First-principles data

PBEsol gives BaCaOSb2Sr2 (space group I4mm, No. 107) a v_t (polycrystal) of 2.220 km/s and a θ_D from elastic constants of 235.5 K.

SevenNet-l3i5 (machine-learned potential) predicts that Ca4GePt4Si3 (space group R3, No. 146) has a v_t (polycrystal) of 1.010 km/s and a θ_D from elastic constants of 122.3 K.

MACE-MPA-0 (machine-learned potential) gives Fe2Ir8Ru (space group C2/m, No. 12) (remark: not the ground state) a v_t (polycrystal) of 3.240 km/s and a θ_D from elastic constants of 444.8 K.

SevenNet-l3i5 (machine-learned potential) predicts that ZnCdGaNO2 (space group P21) has a v_t (polycrystal) of 2.717 km/s and a θ_D from elastic constants of 381.7 K.